{"compound": "C4H14N2O6P2Zn2", "space_group": "P21/c", "method": "r²SCAN+rVV10", "average Bader charge of N [e]": -1.16, "average Bader charge of H [e]": 0.05, "average Bader charge of Zn [e]": 1.34, "average Bader charge of C [e]": 0.17, "average Bader charge of P [e]": 3.68, "average Bader charge of O [e]": -1.52}
{"compound": "orthorhombic Cs₂MnS₂", "space_group": "Ibam", "method": "r²SCAN+rVV10", "average Bader charge of Cs [e]": 0.77, "average Bader charge of Mn [e]": 1.13, "average Bader charge of S [e]": -1.34}
{"compound": "tetragonal Au₄Mg₂Pd", "space_group": "I4/mmm", "method": "r2SCAN meta-GGA", "average Bader charge of Mg [e]": 1.62, "average Bader charge of Pd [e]": -0.53, "average Bader charge of Au [e]": -0.67}
{"compound": "Mg2GaNbN4", "space_group": "Pmn21", "method": "r2SCAN meta-GGA", "average Bader charge of Mg [e]": 1.70, "average Bader charge of Ga [e]": 1.64, "average Bader charge of Nb [e]": 2.36, "average Bader charge of N [e]": -1.85}
{"compound": "YSc2Zn3", "space_group": "P4/mmm", "method": "r2SCAN meta-GGA", "average Bader charge of Y [e]": 1.46, "average Bader charge of Sc [e]": 1.45, "average Bader charge of Zn [e]": -1.45}
{"compound": "orthorhombic Al₅Cu₅Sr₂", "space_group": "Amm2", "method": "r2SCAN meta-GGA", "average Bader charge of Sr [e]": 1.36, "average Bader charge of Cu [e]": -1.51, "average Bader charge of Al [e]": 0.96}
{"compound": "Mg2C", "space_group": "Fm-3m", "method": "r2SCAN meta-GGA", "average Bader charge of Mg [e]": 1.60, "average Bader charge of C [e]": -3.20}
{"compound": "C10H18MnN4O10", "space_group": "C2/m", "method": "r²SCAN+U+rVV10", "average Bader charge of N [e]": -0.74, "average Bader charge of H [e]": 0.47, "average Bader charge of Mn [e]": 1.58, "average Bader charge of C [e]": 0.57, "average Bader charge of O [e]": -1.28}
{"compound": "orthorhombic CrO₄Sc", "space_group": "C222₁", "method": "r²SCAN+U", "average Bader charge of Sc [e]": 2.16, "average Bader charge of Cr [e]": 2.13, "average Bader charge of O [e]": -1.07}
{"compound": "orthorhombic BaInSr", "space_group": "Pnma", "method": "r2SCAN meta-GGA", "average Bader charge of Ba [e]": 0.97, "average Bader charge of Sr [e]": 1.17, "average Bader charge of In [e]": -2.14}
{"compound": "hexagonal FeS₂Sc₆", "space_group": "P6̄2m", "method": "r2SCAN meta-GGA", "average Bader charge of Sc [e]": 1.16, "average Bader charge of Fe [e]": -3.39, "average Bader charge of S [e]": -1.78}
{"compound": "monoclinic PtSiTi", "space_group": "P2₁/m", "method": "r2SCAN meta-GGA", "average Bader charge of Ti [e]": 1.47, "average Bader charge of Pt [e]": -1.69, "average Bader charge of Si [e]": 0.22}
{"compound": "triclinic C₁₉H₁₅N₃O₃", "space_group": "P1̄", "method": "r²SCAN+rVV10", "average Bader charge of C [e]": 0.14, "average Bader charge of H [e]": 0.12, "average Bader charge of O [e]": -0.74, "average Bader charge of N [e]": -0.78}
{"compound": "triclinic Cl₈H₂IrTl", "space_group": "P1̄", "method": "r²SCAN+rVV10", "average Bader charge of Tl [e]": 1.30, "average Bader charge of Ir [e]": 1.10, "average Bader charge of H [e]": 0.42, "average Bader charge of Cl [e]": -0.40}
{"compound": "tetragonal Au₅Pt₄", "space_group": "I4/mmm", "method": "r2SCAN meta-GGA", "average Bader charge of Pt [e]": -0.05, "average Bader charge of Au [e]": 0.04}
{"compound": "monoclinic BaInKSb₂", "space_group": "C2/m", "method": "r²SCAN+rVV10", "average Bader charge of K [e]": 0.75, "average Bader charge of Ba [e]": 1.28, "average Bader charge of In [e]": 0.42, "average Bader charge of Sb [e]": -1.23}